Task: estimate the HSE06 + SOC result for holes in monoclinic Ba2Cu2O3 (C2/m).
Answer: maximum S²σ/τ at room temperature 24 ×10¹⁰ W/(m K² s), maximum S²σ/τ at 600 K 32 ×10¹⁰ W/(m K² s) and maximum S²σ/τ at 900 K 32 ×10¹⁰ W/(m K² s)

Task: estimate the r2SCAN+rVV10 result for rhombohedral ordered Hg0.5Cd0.5Te0.5Se0.5 (R3m) (temperature: 300 K).
Answer: a-axis phonon thermal conductivity κph 1.0 W m-1 K-1, κL,b 1.0 W m-1 K-1 and κph ∥ c 0.70 W m-1 K-1

Task: estimate the r2SCAN+rVV10 result for orthorhombic In2Te2S (Imm2).
Answer: calculated minimum vertical band gap in the presence of SOC 1.28 eV

Task: estimate the r2SCAN and r2SCAN+rVV10 result for Ca4GeSe5 (I4).
Answer: ε(0) 25